First-principles data

When Ba1 Ho2 Ni1 O5 in Immm, No. 71 is calculated with Boltzmann equation in r2SCAN+U (remark: without scattering by spins), the κ_lat anisotropy ratio (max/min) at 300 K from BTE calculations using r2SCAN with a Hubbard U correction is 1.45, the lowest directional κL at 300 K (r2SCAN+U, phonon BTE) is 2.78 W/(m·K) and the average κ_lat (r2SCAN+U, 300 K) is 3.46 W/(m·K).
When Cr2 Cu5 O10 in P1̄, No. 2 is calculated with Boltzmann equation in r2SCAN+U (remark: without scattering by spins), the κ_lat anisotropy ratio (max/min) at 300 K from BTE calculations using r2SCAN with a Hubbard U correction is 1.90, the lowest directional κL at 300 K (r2SCAN+U, phonon BTE) is 2.11 W/(m·K) and the average κ_lat (r2SCAN+U, 300 K) is 2.79 W/(m·K).
When Ni15 O24 Ti4 in P3̄m1, No. 164 is calculated with Boltzmann equation in r2SCAN+U (remark: without scattering by spins), the κ_lat anisotropy ratio (max/min) at 300 K from BTE calculations using r2SCAN with a Hubbard U correction is 1.08, the lowest directional κL at 300 K (r2SCAN+U, phonon BTE) is 14.69 W/(m·K) and the average κ_lat (r2SCAN+U, 300 K) is 15.43 W/(m·K).
When V2Si2O7 in P-1 is calculated with Boltzmann equation in r2SCAN+U (remark: without scattering by spins), the κ_lat anisotropy ratio (max/min) at 300 K from BTE calculations using r2SCAN with a Hubbard U correction is 1.04, the lowest directional κL at 300 K (r2SCAN+U, phonon BTE) is 7.25 W/(m·K) and the average κ_lat (r2SCAN+U, 300 K) is 7.40 W/(m·K).
We ran Boltzmann equation in r2SCAN+U on Co1 O6 Y3 in Cmc2₁, No. 36 (remark: without scattering by spins) and found that its κ_lat anisotropy ratio (max/min) at 300 K from BTE calculations using r2SCAN with a Hubbard U correction is 1.73, its lowest directional κL at 300 K (r2SCAN+U, phonon BTE) is 2.96 W/(m·K) and its average κ_lat (r2SCAN+U, 300 K) is 3.78 W/(m·K).
When Ag2CuRuO4 in P2/m is calculated with Boltzmann equation in r2SCAN+U (remark: without scattering by spins), the κ_lat anisotropy ratio (max/min) at 300 K from BTE calculations using r2SCAN with a Hubbard U correction is 2.35, the lowest directional κL at 300 K (r2SCAN+U, phonon BTE) is 3.12 W/(m·K) and the average κ_lat (r2SCAN+U, 300 K) is 5.20 W/(m·K).
We ran Boltzmann equation in r2SCAN+U on Ni4 O12 P3 in I4̄2d, No. 122 (remark: without scattering by electrons or spins; metallic, and in good metals electrons carry most of the heat; the lattice part leaves out scattering by electrons, so may be too high) and found that its κ_lat anisotropy ratio (max/min) at 300 K from BTE calculations using r2SCAN with a Hubbard U correction is 1.57, its lowest directional κL at 300 K (r2SCAN+U, phonon BTE) is 4.56 W/(m·K), its average lattice thermal conductivity at 300 K from the Boltzmann transport equation with r2SCAN+U is 6.30 W/(m·K) and its mean phonon thermal conductivity κph at 300 K and 20 nm grain size calculated using r2SCAN with a Hubbard U correction is 2.56 W/(m·K).
We ran Boltzmann equation in r2SCAN+U on Fe1 Ga1 Mn1 O4 in Imma, No. 74 (remark: without scattering by spins) and found that its κ_lat anisotropy ratio (max/min) at 300 K from BTE calculations using r2SCAN with a Hubbard U correction is 1.05, its lowest directional κL at 300 K (r2SCAN+U, phonon BTE) is 15.41 W/(m·K) and its average κ_lat (r2SCAN+U, 300 K) is 15.64 W/(m·K).
When NiSnO3 in R-3 is calculated with Boltzmann equation in r2SCAN+U (remark: without scattering by spins), the κ_lat anisotropy ratio (max/min) at 300 K from BTE calculations using r2SCAN with a Hubbard U correction is 1.06, the lowest directional κL at 300 K (r2SCAN+U, phonon BTE) is 13.69 W/(m·K) and the average κ_lat (r2SCAN+U, 300 K) is 14.0 W/(m·K).
When zircon GdVO₄ is calculated with Boltzmann equation in r2SCAN+U (remark: without scattering by spins), the κ_lat anisotropy ratio (max/min) at 300 K from BTE calculations using r2SCAN with a Hubbard U correction is 1.23, the lowest directional κL at 300 K (r2SCAN+U, phonon BTE) is 7.47 W/(m·K), the average lattice thermal conductivity at 300 K from the Boltzmann transport equation with r2SCAN+U is 8.04 W/(m·K) and the mean phonon thermal conductivity κph at 300 K and 20 nm grain size calculated using r2SCAN with a Hubbard U correction is 3.4 W/(m·K). Measurements on it find a thermal conductivity of 11.37 W/(m K) (zircon type, along c).
We ran Boltzmann equation in r2SCAN+U on Fe1 O6 V2 in C2/c, No. 15 (remark: without scattering by spins) and found that its κ_lat anisotropy ratio (max/min) at 300 K from BTE calculations using r2SCAN with a Hubbard U correction is 1.63, its lattice thermal conductivity κl along the lowest-conductivity direction, calculated with r²SCAN+U at 300 K is 1.95 W/(m·K) and its average lattice thermal conductivity at 300 K from the Boltzmann transport equation with r2SCAN+U is 2.37 W/(m·K).
We ran Boltzmann equation in r2SCAN+U on Co1 Mg1 O12 P3 Zr1 in R3c, No. 161 (remark: without scattering by spins) and found that its κ_lat anisotropy ratio (max/min) at 300 K from BTE calculations using r2SCAN with a Hubbard U correction is 1.19, its lowest directional κL at 300 K (r2SCAN+U, phonon BTE) is 1.27 W/(m·K) and its average κ_lat (r2SCAN+U, 300 K) is 1.43 W/(m·K).
When Cr1 Li1 O7 P2 in C2, No. 5 is calculated with Boltzmann equation in r2SCAN+U (remark: without scattering by spins), the κ_lat anisotropy ratio (max/min) at 300 K from BTE calculations using r2SCAN with a Hubbard U correction is 1.64, the lowest directional κL at 300 K (r2SCAN+U, phonon BTE) is 2.58 W/(m·K) and the average κ_lat (r2SCAN+U, 300 K) is 3.27 W/(m·K).
We ran Boltzmann equation in r2SCAN+U on F7 Li1 O5 V4 in P1, No. 1 (remark: without scattering by spins) and found that its κ_lat anisotropy ratio (max/min) at 300 K from BTE calculations using r2SCAN with a Hubbard U correction is 1.31, its lowest directional κL at 300 K (r2SCAN+U, phonon BTE) is 3.79 W/(m·K) and its average κ_lat (r2SCAN+U, 300 K) is 4.31 W/(m·K).
When O4 Ta1 V1 in I4₁md, No. 109 is calculated with Boltzmann equation in r2SCAN+U (remark: without scattering by spins), the κ_lat anisotropy ratio (max/min) at 300 K from BTE calculations using r2SCAN with a Hubbard U correction is 1.05, the lowest directional κL at 300 K (r2SCAN+U, phonon BTE) is 10.98 W/(m·K) and the average κ_lat (r2SCAN+U, 300 K) is 11.3 W/(m·K).